Computed values

Calculations on Al2Ga2SiO8 [Cm] (+0.75% biaxial strain in the (001) plane) with r²SCAN yield a cell volume per atom of 10.1 Å³/atom.
With GGA-PBE, we obtain for Al3NiPtRu [P4mm] a cell volume per atom of 13.5 Å³/atom.
With rev-vdW-DF2, we obtain for HfMnO2Br2 [Pmm2] (+1.2% uniaxial strain along [010]) a cell volume per atom of 20.4 Å³/atom.
Calculations on CSi7 [Pm] (-4.5% uniaxial strain along [100]) with Tersoff (force field) yield a cell volume per atom of 16.5 Å³/atom.
Calculations on AlInCu2O4 [C2/m] (-0.5% uniaxial strain along [100]) with GGA-PBE yield a cell volume per atom of 12.4 Å³/atom.
Calculations on SnSiGe2 [R3m] with PET-MAD-S 1.6 (machine-learned potential) yield a cell volume per atom of 25.0 Å³/atom.
With PET-MAD-S 1.6 (machine-learned potential), we obtain for AlNbTiC [P-6m2] (-1% biaxial strain in the (0001) plane) a cell volume per atom of 13.9 Å³/atom.
With r²SCAN, we obtain for InAl2N2As [P3m1] a cell volume per atom of 15.8 Å³/atom.
Calculations on V8Li5O16 [P-1] with PBE+U yield a cell volume per atom of 10.5 Å³/atom.
With PET-OMat-S (machine-learned potential), we obtain for L12 PtNi3 (+2.25% biaxial strain in the (001) plane) a cell volume per atom of 12.3 Å³/atom.
With PET-MAD-S 1.6 (machine-learned potential), we obtain for MoWNbSi6 [Fmm2] (+2.4% biaxial strain in the (001) plane) a cell volume per atom of 14.2 Å³/atom.
Calculations on RuVSi [F-43m] with DFT-LDA yield a cell volume per atom of 14.9 Å³/atom.